{"formula": "YMnSi", "sg": "P4/nmm", "case": "on the lattice of LaMnSi", "xc": "r²SCAN+D3(BJ)", "remark": "without LO-TO splitting", "top zone-centre optical mode [cm^-1]": 328}
{"formula": "rhombohedral Cd3Mg2S4Se", "sg": "No. 160", "xc": "DFT-HSE06", "remark": "without LO-TO splitting", "top zone-centre optical mode [cm^-1]": 373}
{"formula": "trigonal Mg3STe2", "sg": "No. 164", "case": "-1% biaxial strain in the (10-10) plane", "xc": "DFT-HSE06", "remark": "without LO-TO splitting", "top zone-centre optical mode [cm^-1]": 312}
{"formula": "orthorhombic Rh3PtAl4", "sg": "No. 47", "xc": "DFT-PBEsol", "remark": "without LO-TO splitting", "top zone-centre optical mode [cm^-1]": 336}